First-principles data

We ran RPBE//rev-vdW-DF2 on the iodine adatom on the (111) face of iridium with a pre-existing C5H5 adlayer of 1.9 rings per nm² (A = 1.61 nm²) (remark: the same calculation in rev-vdW-DF2 missed its lab check on clean surfaces; the layer has a lower arrangement that the search missed) and found that its binding energy to the surface (negative if bound) is -2.01 eV.
When a C atom (bonded to 3 H and C; one of 4 alike) of intact adsorbed SiH2(NEt2)2 on hydroxylated monoclinic HfO2(-111), with 2.3 terminal OH and 2.3 bridging OH per nm² (coverage 0.57 per nm²) is calculated with r²SCAN ΔSCF on r²SCAN+rVV10 geometries (remark: its lab check passed, but had no case like this), the binding energy E_b of the carbon 1s level with respect to the vacuum level of the surface without adsorbates (calibrated to one measured line) is 289.48 eV.
We ran r²SCAN+rVV10 on one Zr atom on free-standing monolayer 1H-WS2 with a vacancy of one W and all its six S neighbours (where it lands) and found that its electrons lost by Zr according to Bader charge analysis is 1.40 e, its Hirshfeld atomic spin moment, Zr is 0.13 μB, its total magnetization is 2 μB and its closest Zr–W distance is 3.10 angstrom.
We ran RPBE//r²SCAN+rVV10 on the reaction Ga-O-H* + AlMe3 → Ga-O-AlMe2* + CH4 (next cycle's ligand exchange; following O-H* + GaMe3 → O-GaMe2* + CH4 and then O-GaMe2* + H2O → O-GaMe(OH)* + CH4 and then O-GaMe(OH)* + H2O → O-Ga(OH)2* + CH4; the grafted Ga is bonded to one O and one OH of the surface) on SiO2(101) (α-cristobalite, 4.9 single silanols/nm²) (simulation cell of area 1.63 nm²) (remark: not checked against measurements; the starting surface has a lower form) and found that its initial-state adsorption energy ΔE_ads (negative if energetically favourable) is -0.57 eV, its reaction energy with reactants and products at infinite separation is -1.43 eV, its reaction energy ΔE at the best site sampled, with reactants and products at infinite separation is -1.65 eV, its reaction energy ΔE from non-interacting reactants to adsorbed products, desorption not included is -1.37 eV and its ΔE_des (gaseous product) is -0.05 eV.
We ran r2SCAN meta-GGA on InSb (F-43m) with Bi replacing 1.56% of the Sb atoms (2.3×10²⁰ cm⁻³) (ordered neutral dopants, r2SCAN+rVV10 lattice parameters of the pristine host, spin-orbit coupling neglected) (remark: the same calculation in HSE06 missed its lab check) and found that its computed doping-induced band gap change between the host-like band edges is -0.021 eV.
When dissolved Rh in Hf (P63/mmc) is calculated with r2SCAN meta-GGA (remark: this method missed its lab check on differences between solutes), the equilibrium E_a for diffusion via vacancies, from the ground-state site is 3.18 eV.
When one Cl atom captured by the Si monovacancy in dinickel silicide (Pnma) is calculated with PBEsol on rescaled r²SCAN geometries (remark: not checked against measurements; the small cell strains the interstitial, raising its energy), the log₁₀(N_vac/N_host) for a trapped Cl fraction of 0.5 at T = 100 °C is -60.1, the log₁₀(N_vac/N_host) for a trapped Cl fraction of 0.5 at T = 400 °C is -33.7 and the log₁₀(N_vac/N_host) for a trapped Cl fraction of 0.5 at T = 800 °C is -21.5.
When an ordered monolayer of the phosphonic acid C4H11O3P (R-PO(OH)2 → RPO3H* + ½ H2, R = butyl) on unmodified ZrN (100) surface (packing density 3.18 molecules/nm², 1 per supercell) is calculated with rev-vdW-DF2 (remark: not checked against measurements), the grafting energy per molecule from the vapour onto the ungrafted surface (favourable when negative) is -4.15 eV, the monolayer formation energy per unit area from the uncoated surface and the gas (negative if favourable) is -13.2 eV/nm² and the work function Φ of the uncoated substrate is 2.73 eV.